Computed values

Within DFT (r2SCAN), a Zn atom (bonded to 4 O; 2.50 Å from the defect) at interstitial H (charge +1; as a hydroxyl; nearest metals Ga at 2.3 Å, Ga at 2.3 Å, Zn at 2.5 Å, In at 2.9 Å and In at 3.0 Å) in amorphous InGaZnO4 of low density (5.53 g/cm³) (remark: such values missed their lab check; a learned potential made the glass; includes a lasting rearrangement of the glass) is found to have a ⁶⁷Zn NQCC (C_Q) of 14.9 MHz and a quadrupolar asymmetry parameter ηQ of 0.26.